{"formula": "gaseous Co(SiCl3)(acac)", "case": "acac: acetylacetonate", "xc": "ωB97M-V//ωB97X-D3(BJ)", "doublet-minus-quartet energy [kJ/mol]": 34.3}
{"formula": "bixbyite In2O3", "case": "Si_In–V_O, charge +3, C1 symmetry, local vibrational mode: the 4th highest of 4, mainly a stretch of O-Si", "xc": "r2SCAN meta-GGA", "remark": "its lab check passed, but had no case like this", "²⁸Si→³⁰Si isotope shift of the harmonic frequency for the defect's Si atom [cm⁻¹]": -6.7, "Δω_harm (¹⁶O → ¹⁸O at an O site 1.69 Å from the defect Si) [cm⁻¹]": -19.8}